Simulation summary

AgCuAl2Se4(102) surface [I-4] / r²SCAN / surface energy σ: 0.49 J m⁻²